Compound, Case, Method, Remark, Layer-averaged cation Bader charge (cation layer 1) [e], Layer-averaged cation Bader charge (cation layer 2) [e], Layer-averaged cation Bader charge (cation layer 3) [e], Layer-averaged cation Bader charge (cation layer 4) [e], Layer-averaged cation Bader charge (cation layer 5) [e], Layer-averaged cation Bader charge (cation layer 6) [e]
orthorhombic (Pca2_1) Hf0.5Zr0.5O2(111) ferroelectric capacitor with Ru(0001) electrodes at zero bias, "6 cation planes thick, ordered alloy, hcp Ru strained to fit the film, abrupt single-domain model, polarization counted from cubic fluorite, with 1/4 O removed for each outermost cation at its top interface, polarized toward the top interface, planes counted from the interface that the polarization points away from", r2SCAN+rVV10, not checked against measurements, 2.57, 2.67, 2.67, 2.67, 2.67, 2.43